compound	system	theory	remark	result
amorphous SiO2 with 4.1 OH per nm²	reaction O-[C3H9Si]* + InCp → O-In* + [C3H9Si]C5H5 (InCp = (cyclopentadienyl)indium) at a full inhibitor layer of (dimethylamino)trimethylsilane (bound by SiMe3(NMe2) + H* → SiC3H9* + C2H7N; 2.8 per nm²), 1.45 nm² cell, gas at 10 Pa	transition-state theory on ωB97M-V//r2SCAN+rVV10	not checked against measurements; one patch of a glass that a learned potential made; the slab has a lower form; with estimated vibrations	log10 of the net rate per site in s⁻¹, ignoring competing reactions (150 °C) -23.2; log10 of the net rate per site in s⁻¹, ignoring competing reactions (250 °C) -18.6; log10 of the net rate per site in s⁻¹, ignoring competing reactions (350 °C) -15.4
amorphous Al2O3 with 7.2 OH per 100 Å² of surface	reaction HfCl4 → HfCl3* + Cl*, 1.11 nm² supercell, gas pressure 10 Pa	transition-state theory on r2SCAN+rVV10	this method missed its lab check on sticking probabilities; includes a surface proton's move; one patch of a glass that a learned potential made; other bonds change too; the product can fall back, so it assumes a further step that takes 1 s; the product is barely a minimum; the slab has a lower form	log10 of the net rate per site in s⁻¹, ignoring competing reactions (150 °C) -1.8; log10 of the net rate per site in s⁻¹, ignoring competing reactions (250 °C) -1.5; log10 of the net rate per site in s⁻¹, ignoring competing reactions (350 °C) -1.2; log10 of the net rate per site in s⁻¹, ignoring competing reactions (450 °C) -1.1
bare W(110) surface	reaction HfCl4 → HfCl3* + Cl* at a full inhibitor layer of 3-hexyne (bound by hexyne → C6H9* + ½ H2; 3.4 per nm²), 1.48 nm² supercell, gas pressure 10 Pa	transition-state theory on rev-vdW-DF2//r2SCAN+rVV10	not checked against measurements; the product can fall back, so it assumes a further step that takes 1 s; the top may be a constrained point on the way into the layer; with estimated vibrations	log10 of the net rate per site in s⁻¹, ignoring competing reactions (150 °C) -25.5; log10 of the net rate per site in s⁻¹, ignoring competing reactions (250 °C) -23.3; log10 of the net rate per site in s⁻¹, ignoring competing reactions (350 °C) -21.8
amorphous HfO2 with 6.7 OH per 100 Å² of surface	reaction O-H* + SiMe3(NMe2) → O-SiMe3* + HNMe2 (SiMe3(NMe2) = (dimethylamino)trimethylsilane), 1.19 nm² supercell, gas pressure 10 Pa	transition-state theory on rev-vdW-DF2//r2SCAN+rVV10	this method missed its lab check on sticking probabilities; one patch of a glass that a learned potential made; other bonds change too	log10 of the net rate per site in s⁻¹, ignoring competing reactions (150 °C) -1.4; log10 of the net rate per site in s⁻¹, ignoring competing reactions (250 °C) -1.8; log10 of the net rate per site in s⁻¹, ignoring competing reactions (350 °C) -2.0; log10 of the net rate per site in s⁻¹, ignoring competing reactions (450 °C) -2.2
bare Ru(0001)	reaction Hf(NMe2)4 → C8H23HfN4* + H* (by C-H scission; Hf(NMe2)4 = tetrakis(dimethylamido)hafnium) at a full inhibitor layer of methanethiol (bound by MeSH → CH3S* + ½ H2; 6.3 per nm²), 1.57 nm² cell, gas at 10 Pa	transition-state theory on r2SCAN+rVV10	not checked against measurements; assumes that the H is carried off; with estimated vibrations	log10 of the net rate per site in s⁻¹, ignoring competing reactions (150 °C) -16.6; log10 of the net rate per site in s⁻¹, ignoring competing reactions (250 °C) -14.7; log10 of the net rate per site in s⁻¹, ignoring competing reactions (350 °C) -13.4
amorphous Si3N4, surface groups: 4.3 NH2/nm² + 4.3 NH/nm²	reaction BuNH2 → C4H10N* + H* (by N-H scission, opening one of the surface's Si-N bonds; BuNH2 = butylamine), 1.16 nm² supercell, gas pressure 10 Pa	transition-state theory on ωB97M-V//r2SCAN+rVV10	r2SCAN+rVV10 missed its lab check on sticking probabilities; its edge-sharing tetrahedra may be unusually reactive; one patch of a glass that a learned potential made; the product can fall back, so it assumes a further step that takes 1 s; the slab has a lower form; with estimated vibrations	log10 of the net rate per site in s⁻¹, ignoring competing reactions (150 °C) -11.4; log10 of the net rate per site in s⁻¹, ignoring competing reactions (250 °C) -9.6; log10 of the net rate per site in s⁻¹, ignoring competing reactions (350 °C) -10.0; log10 of the net rate per site in s⁻¹, ignoring competing reactions (450 °C) -10.6
bare Cu(111) surface	reaction Ru(tmm)(CO)3 → Ru(CO)3* + tmm* (Ru(tmm)(CO)3 = tricarbonyl(trimethylenemethane)ruthenium) at a full inhibitor layer of 2,2,6,6-tetramethyl-3,5-heptanedione (enol) (bound by Hthd → C11H19O2* + ½ H2; 1.3 per nm²), 1.48 nm² supercell, gas pressure 10 Pa	transition-state theory on r2SCAN+rVV10	not checked against measurements; from a constrained structure, not a true saddle; the inhibitors move aside, over an unknown barrier; the top may be a constrained point on the way into the layer; with estimated vibrations	log10 of the net rate per site in s⁻¹, ignoring competing reactions (150 °C) -3.3; log10 of the net rate per site in s⁻¹, ignoring competing reactions (250 °C) -2.7; log10 of the net rate per site in s⁻¹, ignoring competing reactions (350 °C) -2.5
pristine TiN(100)	reaction [C6H6N]* + MoO2Cl2 → Cl* + [C6H6N]MoO2Cl at a full inhibitor layer of aniline (bound by aniline → C6H6N* + ½ H2; 4.5 per nm²), 1.78 nm² supercell, gas pressure 10 Pa	transition-state theory on r2SCAN+rVV10	not checked against measurements; from a constrained structure, not a true saddle; in the adsorbed product the ligand only bridges to the surface; its electronic state is in doubt; the top may be a constrained point on the way into the layer; with estimated vibrations	log10 of the net rate per site in s⁻¹, ignoring competing reactions (250 °C) -11.3; log10 of the net rate per site in s⁻¹, ignoring competing reactions (400 °C) -8.9; log10 of the net rate per site in s⁻¹, ignoring competing reactions (550 °C) -7.3